Formula, Space group, Case, measured, Theory, Remark, Result
Nb2TiCN2, "I4mm, No. 107", -1.6% strain applied along the [001] axis, -, PBE, -, lattice parameter along the a axis 3.119 Å; unit-cell parameter c 12.95 Å; mass per unit volume 7.215 g/cm^3; nearest-neighbor distance averaged over all atoms 2.126 Å; shortest Nb nearest-neighbour distance 2.162 Å; d_max from Nb to its first coordination shell 2.236 Å
AlBe, "P-6m2, No. 187", P = 8 GPa, -, PBE+D3(BJ), -, V/N 11.4 Å³/atom
ZnMn2Te3, "P-3m1, No. 164", -0.5% strain applied along the [0001] axis, -, PBE, -, net magnetization 1.38 Bohr magnetons per atom
Sn4Au2NiCo, "P2/m, No. 10", under biaxial strain of +2% in the (100) plane, -, PBEsol, -, electronic DOS in a window of about ±0.2 eV centered on the Fermi energy 0.501 states/eV per atom; ΔE vs. the undeformed cell 8.797 meV atom⁻¹; mean in-plane normal stress in the tension-positive convention 3.695 GPa
NdMo6S8, R-3, -, -, PBEsol, -, net magnetization 0.22 Bohr magnetons per atom
Nb3WSi4, "Pm, No. 6", -, -, PET-MAD-S 1.6 (machine-learned potential), doubtful: it relaxed to a cell whose proportions differ from the given one's by over 8%; without LO-TO splitting, top zone-centre optical mode 460 cm^-1
tetragonal BTO, -, -, "smallest direct gap 3.05 eV (tetragonal, single crystal, 298 K, from k^2 extrapolation, optical absorption edge)", PBEsol, -, calculated minimum direct band gap 2.336 eV
Sc2NbVMg4Sb4, C222, -, -, PBEsol, -, V/N 20.9 Å³/atom
WTi4CN4, "Imm2, No. 44", -, -, PBE, -, V/N 9.8 Å³/atom
ZrTiC2, "R-3m, No. 166", -, -, rev-vdW-DF2, -, electronic DOS in a window of about ±0.2 eV centered on the Fermi energy 0.153 states/eV per atom
GeTe (germanium monotelluride), "P63/mmc, No. 194", -, -, WC, doubtful: it includes the strain energy of another functional's geometry, energy relative to the rock-salt phase 58.29 meV atom⁻¹
AlGaNP, "P3m1, No. 156", +1% strain applied along the [0001] axis, -, PBEsol, -, V/N 15.1 Å³/atom